compound & case & theory & remark & vertical charge transition level above the Si VBM (charge +1 → 0) [eV] & ionic relaxation energy in charge state 0 after a vertical transition from charge state +1 [eV] & vertical charge transition level above the Si VBM (charge 0 → +1) [eV] & ionic relaxation energy in charge state +1 after a vertical transition from charge state 0 [eV] & ΔQ between the relaxed geometries of charge states +1 and 0 [amu^½ Å] \\
\hline
N on Si's site near the interface of SiO2 on Si(001) & 2.9 Å into the Si from interface 2, at a site bonded to 4 Si & HSE06 & one site in one model; this method missed its lab check & 0.34 & 0.20 & -0.08 & 0.22 & 2.0 \\